Simulation summary

r2SCAN+rVV10 run on cinnabar-type HgSe(10-10), 13.5 Å film finished: ionization potential = 6.0 eV [experiment: HgSe (F-43m): ionisation energy = 5.8 eV (photoelectric threshold)]
DFT (PBE) run on SnGe3S4Se4, sheet (remark: doubtful) finished: ionization potential = 5.8 eV
DFT (PBEsol) run on tetragonal Mg2SnSiN4(100) in I-4, 9.4 Å film finished: ionization potential = 5.2 eV
DFT (PBEsol) run on LaGaO3, thin film exposing the (100) face, about 8 Å thick, with S for the outermost O finished: ionization potential = 6.5 eV